First-principles data

Within GW (G₀W₀@PBE), monoclinic NaOH [P21/m] (-3% [100] uniaxial strain, lateral dimensions fixed) is found to have a calculated smallest direct gap of 5.775 eV.